Simulation summary

The reaction O-H* + BuCCH → O-(BuCCH·H)* (BuCCH = 1-hexyne) on methylated amorphous SiO$_{2}$ with 2.8 Si-CH$_{3}$/nm² and 1.4 OH/nm² (model of SiOCH) (1.45 nm² cell) was studied in rev-vdW-DF2//r²SCAN+rVV10 (remark: r2SCAN+rVV10 missed its lab check on barriers; one patch of a glass that a learned potential made; the slab may have a lower form), where its activation barrier (from the adsorbed state) equals 1.90 eV and its transition-state energy (relative to the separated reactants) equals 1.17 eV.

The reaction Si3H8(g) → Si2H5* + SiH3* (dissociative adsorption; the two halves go to facing atoms of two dimer rows) at whichever two nearby dimer atoms give the lowest path (bare Si and bare Si) on clean silicon (001) surface with a 2×1 reconstruction (2.36 nm² cell) was studied in r²SCAN+rVV10 (remark: this method missed its lab check on barriers; a lower path may exist; a state with two lone dangling bonds may have a lower, spin-polarized form; its electronic state is in doubt), where its activation barrier (from the adsorbed state) equals 1.08 eV, its transition-state energy (relative to the separated reactants) equals 0.31 eV, its reverse barrier equals 2.77 eV and its overall barrier (largest rise from any state to a later one) equals 1.08 eV.